Calculations on ordered CoGe0.5Si0.5 (space group Pmma) (lattice fixed to that of Pt2GeSi) with PBEsol yield an average distance from each atom to its closest neighbor of 2.491 Å and an average nearest-neighbor distance at the 6-coordinate Co site of 2.555 Å.